Calculations on CrRh (Pm-3m) with WC (remark: doubtful: it includes the strain energy of another functional's geometry) yield a ΔEf of 0.15 eV/atom.
Calculations on C28H32CdO9 (C2, no. 5) with r²SCAN+D4 (remark: doubtful: it includes the strain energy of another functional's geometry) yield a ΔEf of -0.38 eV/atom.